Crystal	Space group	Case	Theory	Remark	Axial part b of the ¹⁸⁹Os hyperfine interaction (A∥ = a$_{iso}$ + 2b) [MHz]
monoclinic InGaZnO$_4$	P2/m	osmium on the gallium site (Os$_\text{Ga}$), Ga and Zn ordered in rows, charge +2, spin 1/2, about Cs symmetry, nucleus: Os with 5 O at 1.82 to 2.06 Å, part of the defect and with the most spin	DD-PBE0 on HSE06 geometries	transition-metal guests' couplings missed their lab check; the orbital term is left out, and may be large; the isotropic part lacks core polarization	-83.6